Computed values

* SiOCH model surface of methylated a-SiO2 (2.8 Si-CH3/nm², 1.4 OH/nm²), tetrakis(ethylmethylamido)hafnium adsorbed, slab cell with a surface area of 1.45 nm²: transition-state theory on rev-vdW-DF2//r²SCAN+rVV10 (remark: not checked against measurements; one patch of a glass that a learned potential made; the slab may have a lower form) Arrhenius activation energy for molecular desorption (250 °C) 0.90 eV, log10 of the molecular desorption rate constant in s⁻¹ at 150 °C 9.6, log10 of the molecular desorption rate constant in s⁻¹ at 250 °C 11.7, log10 of the molecular desorption rate constant in s⁻¹ at 350 °C 13.1